{"formula": "molybdenum", "sg": "Im-3m, #229", "case": "randomly distributed substitutional V on Mo sites, 25.0 per 100 lattice sites", "xc": "PBEsol", "RMS atomic displacement from lattice sites [Å]": 0.03, "maximum principal strain relative to the perfect crystal at equal volume, in any cell, ±2 percentage points [%]": 0.1}
{"formula": "nickel disilicide", "sg": "Fm-3m, #225", "case": "randomly distributed substitutional Cl on Si sites, 5.8 per 100 lattice sites, or 9% of the Si sites", "xc": "PBEsol", "remark": "many defects may have changed form on relaxing", "RMS atomic displacement from lattice sites [Å]": 0.31, "maximum principal strain relative to the perfect crystal at equal volume, in any cell, ±2 percentage points [%]": 0.9}
{"formula": "elemental tantalum", "sg": "Im-3m, #229", "case": "randomly distributed substitutional Br on Ta sites, 3.0 per 100 lattice sites", "xc": "PBEsol", "RMS atomic displacement from lattice sites [Å]": 0.08, "maximum principal strain relative to the perfect crystal at equal volume, in any cell, ±2 percentage points [%]": 0.2}
{"formula": "wolfram", "sg": "Im-3m, #229", "case": "randomly distributed substitutional Mo on W sites, 6.0 per 100 lattice sites", "xc": "PBEsol", "RMS atomic displacement from lattice sites [Å]": 0.00, "maximum principal strain relative to the perfect crystal at equal volume, in any cell, ±2 percentage points [%]": 0.1}
{"formula": "dicobalt silicide", "sg": "Pnma, #62", "case": "randomly distributed substitutional Co on Si sites, 3.1 per 100 lattice sites, or 9% of the Si sites, begun with parallel moments", "xc": "PBEsol", "RMS atomic displacement from lattice sites [Å]": 0.03, "maximum principal strain relative to the perfect crystal at equal volume, in any cell, ±2 percentage points [%]": 0.2}
{"formula": "rhodium aluminide", "sg": "Pm-3m, #221", "case": "randomly distributed substitutional Ni on Rh sites, 2.8 per 100 lattice sites, or 6% of the Rh sites", "xc": "PBEsol", "RMS atomic displacement from lattice sites [Å]": 0.02, "maximum principal strain relative to the perfect crystal at equal volume, in any cell, ±2 percentage points [%]": 0.2}
{"formula": "vanadium disilicide", "sg": "P6222, #180", "case": "random vacancies on the Si sublattice, 3.2 per 100 lattice sites, or 5% of the Si sites, begun with parallel moments", "xc": "PBEsol", "RMS atomic displacement from lattice sites [Å]": 0.06, "maximum principal strain relative to the perfect crystal at equal volume, in any cell, ±2 percentage points [%]": 0.3}
{"formula": "nickel monosilicide", "sg": "Pnma, #62", "case": "randomly distributed substitutional Sn on Si sites, 6.2 per 100 lattice sites, or 12% of the Si sites", "xc": "PBEsol", "RMS atomic displacement from lattice sites [Å]": 0.13, "maximum principal strain relative to the perfect crystal at equal volume, in any cell, ±2 percentage points [%]": 1.1}
{"formula": "TiSi2", "sg": "Fddd", "case": "randomly placed S atoms on Si sites, 6.2 per 100 lattice sites, or 9% of the Si sites", "xc": "PBEsol", "RMS atomic displacement from lattice sites [Å]": 0.07, "maximum principal strain relative to the perfect crystal at equal volume, in any cell, ±2 percentage points [%]": 0.4}
{"formula": "iridium", "sg": "Fm-3m, #225", "case": "randomly distributed substitutional Ti on Ir sites, 2.9 per 100 lattice sites", "xc": "PBEsol", "RMS atomic displacement from lattice sites [Å]": 0.02, "maximum principal strain relative to the perfect crystal at equal volume, in any cell, ±2 percentage points [%]": 0.1}
{"formula": "metallic rhodium", "sg": "Fm-3m, #225", "case": "randomly distributed substitutional Ag on Rh sites, 5.8 per 100 lattice sites", "xc": "PBEsol", "RMS atomic displacement from lattice sites [Å]": 0.04, "maximum principal strain relative to the perfect crystal at equal volume, in any cell, ±2 percentage points [%]": 0.1}
{"formula": "scandium trialuminide", "sg": "Pm-3m, #221", "case": "B atoms randomly occupying interstitial sites, 5.8 per 100 lattice sites", "xc": "PBEsol", "RMS atomic displacement from lattice sites [Å]": 0.09, "maximum principal strain relative to the perfect crystal at equal volume, in any cell, ±2 percentage points [%]": 0.4, "average CN (interstitial–Al)": 4, "average CN (interstitial–Sc)": 2}